DFT results

We ran PET-OMAD-S (machine-learned potential) on Cu₂MgSiS₄ [I4̄2m, tetragonal] and found that its C44 is 40.17 GPa, its isotropic Poisson ratio (VRH) is 0.343, its aggregate compressional wave velocity V_P is 5.817 km s⁻¹, its polycrystalline shear wave velocity is 2.841 km s⁻¹ and its Debye temperature from elastic constants is 360.9 K.
When Nb5Ag [P4/mmm] is calculated with PET-OMat-S (machine-learned potential), the C44 is 21.75 GPa, the isotropic Poisson ratio (VRH) is 0.412, the aggregate compressional wave velocity V_P is 4.677 km s⁻¹, the polycrystalline shear wave velocity is 1.811 km s⁻¹ and the Debye temperature from elastic constants is 231.8 K.